{"formula": "cubic elemental iron", "sg": "Im3̄m, cubic", "case": "cleavage along a (110) plane doped with Ni at Fe sites, nickel sheet concentration 4.55/nm², equivalent to 1 in every 4 primitive planar cells, neutral supercell, split at an interlayer distance of 1.97 Å", "xc": "RPBE on rescaled PBEsol geometries", "remark": "not checked against measurements", "W_sep(with Ni) − W_sep(pure) per Ni atom for rigid cleavage [eV]": -0.35, "rigid-block cohesive strength estimated at the separation of maximum traction in PBEsol [GPa]": 29.1, "relative change in maximum cleavage stress compared with the pristine crystal, estimated at the PBEsol peak-stress separation [%]": -3.6}